Simulation summary

Q: What does r²SCAN+rVV10 give for an isolated slab with 8 metal-atom layers built from bulk non-polar Pbcn Hf0.5Zr0.5O2 in the (101) orientation (indexed on a 4.9 × 5.7 × 5.2 Å cell, Hf and Zr in alternate planes, with 2 H2O taken up on each face per 41 Å² cell) (remark: not checked against measurements; it may have no barrier to the lower form; sensitive to the arrangement of H; only metastable)?
A: The ⟨q_Bader⟩ of cations in cation layer 1 (numbered from the higher-E_vac side) is 2.64 e, the ⟨q_Bader⟩ of cations in cation layer 2 (numbered from the higher-E_vac side) is 2.70 e, the ⟨q_Bader⟩ of cations in cation layer 3 (numbered from the higher-E_vac side) is 2.68 e, the ⟨q_Bader⟩ of cations in cation layer 4 (numbered from the higher-E_vac side) is 2.68 e, the ⟨q_Bader⟩ of cations in cation layer 5 (numbered from the higher-E_vac side) is 2.68 e and the ⟨q_Bader⟩ of cations in cation layer 6 (numbered from the higher-E_vac side) is 2.68 e.